CaZnIn (space group Pnma), neutral In-on-Zn antisite, 24-atom cell, from the pure elements | r2SCAN+SOC (remark: doubtful: it includes the strain energy of another functional's geometry) | formation enthalpy: -0.24 eV
Sr5Ir3O12 (space group P-62m), substitutional Pt impurity at the Ir site, 1 in 6 | GGA-PBEsol | ΔE_sub: 0.68 eV